Calculated properties

| compound | case | method | potential energy change at 9.63 fs [eV] | potential energy change at 19.78 fs [eV] | potential energy change at 30.3 fs [eV] | potential energy change at 41.35 fs [eV] | potential energy change at 54.94 fs [eV] | potential energy change at 67.28 fs [eV] |
|---|---|---|---|---|---|---|---|---|
| hydrogen-terminated silicon (111) surface (one H per topmost atom) after replacing 5.2 hydrogen atoms per square nanometer with bromine | recoil ejection of SiBr from the surface, single trajectory, recoil energy 16.42 eV, whole SiBr group kicked along the outward surface normal, 3 Si–Si bonds to the surface, group's Si atom 2.23 Å below the topmost atom, 1.15 nm² cell, 0 K | r2SCAN molecular dynamics | 0.84 | 2.56 | 4.22 | 5.53 | 6.66 | 7.67 |